Calculated properties

When Ca2Pd2Sb (Immm) is calculated with r²SCAN, the average volume per atom is 23 A^3/atom.